bare Ru(0001) slab, HfI4 adsorbed on a full inhibitor layer of bis(dimethylamino)dimethylsilane (bound by SiMe2(NMe2)2 → SiC6H17N2* + ½ H2; 1.9 per nm²), less one molecule per cell,, supercell area of 1.57 nm² | r²SCAN+rVV10 | shortest distance from the molecule's I to the surface's Ru: 2.71 Å | shortest distance from the molecule's Hf to the surface's Ru: 2.43 Å | height of the precursor's Hf above the undisturbed layer's top heavy atom: -2.5 Å | net Bader charge of the adsorbed molecule: -0.17 e